Calculations on the (010) surface of NbWSi4 in Cmmm (8.0 Å film) with PBE yield an average nearest-neighbor distance ⟨d<sub>NN</sub>⟩ of 2.548 angstrom, a separation of the film's two opposite outermost atomic planes of 6.400 angstrom and a minimum atomic pair distance r<sub>min</sub> of 2.533 angstrom.
Calculations on the Pb<sub>6</sub>S<sub>5</sub>Se (10-10) surface in P-3m1, No. 164 (3.7 Å thick film) with PBE yield an average nearest-neighbor distance ⟨d<sub>NN</sub>⟩ of 2.660 angstrom, a separation of the film's two opposite outermost atomic planes of 3.099 angstrom and a minimum atomic pair distance r<sub>min</sub> of 2.547 angstrom.
Calculations on the zirconia (100) surface in P4<sub>2</sub>/nmc, No. 137 (3.6 Å thick film) with PBEsol yield an average nearest-neighbor distance ⟨d<sub>NN</sub>⟩ of 1.981 angstrom, a separation of the film's two opposite outermost atomic planes of 1.886 angstrom and a minimum atomic pair distance r<sub>min</sub> of 1.981 angstrom.
With LDA, we obtain for a (001)-oriented surface of Co<sub>2</sub>Al<sub>5</sub> intermetallic in C2/m, No. 12 (5.9 Å thick film) an average nearest-neighbor distance ⟨d<sub>NN</sub>⟩ of 2.396 angstrom, a separation of the film's two opposite outermost atomic planes of 5.324 angstrom and a minimum atomic pair distance r<sub>min</sub> of 2.386 angstrom.